DFT results

r2SCAN meta-GGA predicts that an O atom (bonded to 1 In, 2 Ga and 1 Zn at 1.88 to 2.29 Å) in InGaZnO4 (amorphous) (undefected host, quenched structure no. 7) (remark: such values missed their lab check; a learned potential made the glass) has a C_Q(¹⁷O) of -3.03 MHz and an electric field gradient asymmetry parameter of 0.59.
r²SCAN ΔSCF on r²SCAN+rVV10 geometries predicts that a Si atom (in C4H11O2Si; bonded to 2 O and C, and to O of the surface) of the adsorbed product of the step O-Si(nPr)(OMe)2* + H2O → O-Si(nPr)(OH)(OMe)* + MeOH (earlier: Si(nPr)(OMe)3 binds at O-H and loses OMe as MeOH) on α-cristobalite SiO2(101) with 4.9 single silanols per nm² (coverage 0.61 per nm²) (remark: its lab check passed, but had no case like this; the product may have lower forms) has a Si 2p3/2 BE (vs. E_vac of the adsorbate-free surface, one-point calibration to experiment) of 107.78 eV, a Si 2p3/2 CLS relative to the substrate component of -0.86 eV, a Si 2p3/2 BE shift from the substrate line (initial-state part only) of -0.80 eV and a Si 2p3/2 XPS shift due to final-state effects, measured from the substrate's own peak of -0.06 eV.